Within r2SCAN, ScRe2 (P63/mmc) is found to have an average Bader charge of Sc of 1.60 e and an average Bader charge of Re of -0.80 e.
tetragonal Sr3Sc2O5Br2 (I4/mmm, #139) was studied in r2SCAN+rVV10, where its ΔE(VB1–VB2) equals 0.01 eV.